When CdSe [P63/mmc] is calculated with r²SCAN, the formation energy is -0.6 eV/atom. Experiment gives CdSe (P63mc) a formation enthalpy of -144.8 kJ/mol, or -0.7504 eV/atom.